First-principles data

At the LDA level, Fe2CoNi (space group P4/mmm) (+1% biaxial strain in the (001) plane) shows an electronic density of states near the Fermi level (within about 0.2 eV) of 1.299 states/eV per atom, a DOS spin polarization near EF of -76.56 % and a maximum local spin moment of 2.639 Bohr magnetons.